DFT results

* RhSi (P2_13), B20 structure, relaxed shear on (001) along [010]: r²SCAN relative volume change at 15.7% shear strain 1.1 %, relative volume change at 17.5% shear strain 1.3 %, relative volume change at 21% shear strain 1.8 %
* Cu2O (Pn-3m), interstitial H, net spin 0 μB at charge +1 and 1 μB at charge 0, in a metastable form at charge 0: r2SCAN + one-dimensional multiphonon theory with HSE06 coupling (remark: one vibration describes it poorly; from an extrapolated curve; near or past the s-wave limit, so it only shows fast capture; such values missed their lab check badly, and real capture can be far faster) direct NMP electron capture cross section, 300 K, charge state +1 1.1e-12 cm²
* zinc-blende ZnS (110) carrying a H2S per top Zn, a third of them as dissociated SH and H, etch step *Zn + *SH + HF(g) + H2O(g) → *Zn-F + H2O(g) + H2S(g) (HF turning SH into H2S, with H2O as the proton's relay), surface unit cell of 1.22 nm²: r2SCAN+rVV10 (remark: not checked against measurements; the reference surface relaxed to a lower form) total adsorption energy of both molecules before reaction, negative if bound -1.20 eV, ΔE (separated reactants → separated products, best site) 0.12 eV
* (0001) face of beta-Si3N4 carrying 6.0 NH2 sites and 6.0 NH sites per nm², band of the N-H stretch of weakly hydrogen-bonded NH bonded to Ru and Si (one mode per cell) at the reacting site after the step N-H* + Ru(EtCp)(dmpd) → N-Ru(EtCp)* + Hdmpd (dmpd = 2,4-dimethylpentadienyl), 1.5 nm² supercell: GGA-PBEsol (remark: the product may have lower forms) mean internuclear distance r of the bonds taking part in the stretch 1.023 Å
* rhombohedral YOF (R-3m), Se_O defect: HSE nearest-neighbor Se-Y distance (charge state 0) 2.57 Å, off-center displacement of Se (charge state 0) 0.45 Å, nearest-neighbor Se-Y distance (charge state -1) 2.58 Å, off-center displacement of Se (charge state -1) 0.48 Å, nearest-neighbor Se-Y distance (charge state -2) 2.59 Å, off-center displacement of Se (charge state -2) 0.49 Å
* amorphous oxide with a metal composition of In:Ga:Zn = 2:3:1, O atom (bonded to 2 Ga and 2 Zn; 3.75 Å from the defect) at interstitial H (charge +1; as a hydroxyl; nearest metals Zn at 2.3 Å, Ga at 2.6 Å, In at 2.6 Å, In at 2.7 Å and Ga at 2.9 Å): r²SCAN (remark: not checked against measurements; a learned potential made the glass; without the cell's charged background, about 0.2 eV higher per unit of positive charge; with the core hole its sign may differ) initial-state ΔBE(O 1s) vs. the O mean in the defect-free film 0.56 eV, initial-state O 1s core-level shift (CLS) from the same atom's binding energy in the pristine structure 0.30 eV
* InP (F-43m), Mn on In's site at the P core of the 90° Shockley partial, Burgers vector 1/6⟨112⟩, line along ⟨110⟩, glide plane (111), core structure: glide set, with the double-period reconstruction, one defect per 16.7 Å of line: r²SCAN (remark: this method missed its lab check in Si; includes the potential of a charged line, which depends on the cell) defect–dislocation binding energy for q = -1, positive for attraction 0.52 eV
* Hf_Si near the o-Hf0.5Zr0.5O2(100)/a-SiO2 interface, site in the amorphous SiO2 film, 2.1 Å off interface 2, CN = 4 (O): HSE (remark: one site in one model; its depth differs with its charge; this method missed its lab check) isotropic 17O hyperfine splitting constant of the atom bearing the most spin density, in the +3 charge state -50.2 MHz